First-principles data

compound; case; method; remark; result
gaseous GeCpCl2; name: dichloro(cyclopentadienyl)germanium; ωB97M-V//ωB97X-D3(BJ); not checked against measurements; AEA with rearrangement upon electron attachment 3.50 eV
gaseous InMe3(SMe2); name: (dimethyl sulfide)trimethylindium; B2GP-PLYP-D3(BJ)//ωB97X-D3(BJ); "not checked against measurements; the ion is at best metastable; a dipole-bound anion wouldn't show in this basis"; AEA to a weakly bound anionic complex of fragments -0.17 eV
gaseous SnMe3(OSiH3); name: trimethyl(siloxo)tin; PBE0-D3(BJ)//ωB97X-D3(BJ); "not checked against measurements; the ion is at best metastable; a dipole-bound anion wouldn't show in this basis"; adiabatic electron affinity -0.03 eV
gaseous IrO(OH)2; name: dihydroxooxoiridium; ωB97M-V//ωB97X-D3(BJ); "not checked against measurements; a ground state's spin is unsure"; "adiabatic electron affinity 1.85 eV; VDE (anion) 2.94 eV"
gaseous As(OEt)3; name: triethoxyarsine; PBE0-D3(BJ)//ωB97X-D3(BJ); "not checked against measurements; the ion is at best metastable"; "adiabatic electron affinity -0.17 eV; VDE (anion) 1.87 eV"
gaseous Ni(NH2)2; name: diamidonickel; CCSD(T)//ωB97X-D3(BJ); "not checked against measurements; a structure keeps a stray imaginary mode"; "adiabatic electron affinity 1.45 eV; VDE (anion) 1.46 eV"
gaseous Hf(NH2)(NMe2); name: amido(dimethylamido)hafnium; PBE0-D3(BJ)//ωB97X-D3(BJ); "not checked against measurements; more diffuse functions might bind the anion more"; "adiabatic electron affinity 0.17 eV; VDE (anion) 0.29 eV"
gaseous La(SMe)2; name: bis(methanethiolato)lanthanum; ωB97M-V//ωB97X-D3(BJ); not checked against measurements; AEA with rearrangement upon electron attachment 0.91 eV